Computed values

We ran DFT-r2SCAN on the (110) surface of Li2BaGeTe4 (space group I-42m, No. 121) and found that its surface energy γ is 0.34 J m-2.

We ran DFT-PBEsol on the (100) surface of ZrCu4Ag (space group F-43m, No. 216) and found that its surface energy γ is 1.87 J m-2.

We ran r²SCAN+rVV10 on the (100) surface of Y2SnTe4 (space group C2/m, No. 12) and found that its surface energy γ is 0.22 J m-2.

We ran DFT-r2SCAN on the (100) surface of half-Heusler TiNiSn (space group F-43m) (no spin) and found that its surface energy γ is 2.04 J m-2.

When the (010) surface of Y3ZnN (space group Pnma, No. 62) is calculated with DFT-r2SCAN, the surface energy γ is 1.28 J m-2.

We ran DFT-r2SCAN on the (001) surface of Sc2S (space group P4/nmm, No. 129) and found that its surface energy γ is 0.57 J m-2.

When the (111) surface of Cs2OsO5 (space group Fmm2, No. 42) is calculated with DFT-r2SCAN, the surface energy γ is 0.11 J m-2.

We ran DFT-r2SCAN on the (001) surface of AgCd2AlS4 (space group I-42m) and found that its surface energy γ is 0.58 J m-2.

When the (130) surface of Cd5TeS4 (space group I-4, No. 82) is calculated with r²SCAN+rVV10, the surface energy γ is 0.65 J m-2.

We ran DFT-r2SCAN on the (40-1) surface of Fe5B2 (space group C2/c, No. 15) and found that its surface energy γ is 2.80 J m-2.

We ran DFT-r2SCAN on the (110) surface of Ga2Si2O7 (space group C2/m, No. 12) and found that its surface energy γ is 0.67 J m-2.

We ran DFT-r2SCAN on the (11-23) surface of ErCu3S3 (space group R-3, No. 148) and found that its surface energy γ is 0.45 J m-2.